Calculated properties

With PET-MAD-S 1.6 (machine-learned potential), we obtain for trigonal TaNb2C3 (P-3m1) a bulk modulus of 238 GPa.

With PBEsol, we obtain for tetragonal InGa2AlP4 (I-42m) a bulk modulus of 80 GPa.